Calculated properties

S on the Ni site at the Σ3 (112)[11̄0] symmetric tilt grain boundary of CsCl-type NiAl, solute concentration per unit boundary area: 1.24 nm⁻² by PBEsol (remark: not checked against measurements) => lowest segregation energy relative to the same kind of site in bulk NiAl (negative if bound) -0.70 eV